First-principles data

[PBEsol] Ca2AlF8 in C2/m: formation energy from the elements = -3.39 eV atom⁻¹